Simulation summary

Q: What does ωB97M-V//ωB97X-D3(BJ) give for the gas-phase dissociation NbMe4⁻ → NbMe3 + CH3⁻ (remark: not checked against measurements)?
A: The dissociation energy at 0 K is 3.60 eV.

Task: estimate the HSE06 on r²SCAN+rVV10 geometries result for Sn-doped polar orthorhombic HfO2 (Pca2₁) with Sn on 6.25% of cation sites (zero stress, single Hf30Sn2O64 SQS cell, homogeneous polarization switching with polar and spacer layers interchanged) (remark: not checked against measurements; may be too low, as this method's own top may lie elsewhere).
Answer: switching barrier 25.8 meV per formula unit